Calculated properties

| formula | symmetry | case | functional | remark | result |
|---|---|---|---|---|---|
| cesium cyclopentadienide | Pnma, orthorhombic | free holes | HSE06+SOC | The holes are so heavy that they may hop rather than move in bands, which the calculation assumes | maximum PF/τ at 300 K 18 ×10¹⁰ W/(m K² s); maximum PF/τ at 600 K 21 ×10¹⁰ W/(m K² s); maximum PF/τ at 900 K 21 ×10¹⁰ W/(m K² s) |
| Ag₂Ga₂Te₃S | C2, monoclinic | free carriers (electrons) | r2SCAN+SOC | - | peak relaxation-time-normalized power factor at 600 K with S at least 100 μV K⁻¹ in absolute value 3.4 ×10¹⁰ W/(m K² s); peak relaxation-time-normalized power factor at 900 K with S at least 100 μV K⁻¹ in absolute value 9.0 ×10¹⁰ W/(m K² s) |